1. δ-WN: PET-OMAD-S (machine-learned potential) elastic constant C44 79.72 GPa
2. GaAlAsSb [P3m1]: DFT-PBEsol elastic constant C44 26.03 GPa
3. V$_{4}$ZnPbC$_{2}$ [P$\bar{6}$m2]: MACE-MPA-0 (machine-learned potential) elastic constant C44 57.44 GPa
4. ScIn2GaO6 [R3]: MACE-MPA-0 (machine-learned potential) elastic constant C44 66.77 GPa, Poisson's ratio (Hill average) 0.312, longitudinal speed of sound in a polycrystal 6.510 km/s, transverse speed of sound in a polycrystal 3.404 km/s, elastic Debye temperature 494.9 K